* gas-phase reaction HfCl3(OAc) → HfCl3 + OAc: CCSD(T)//PBE0-D3(BJ) (remark: not checked against measurements; the program warned about an electronic state) enthalpy of bond dissociation at 298 K 557.0 kJ/mol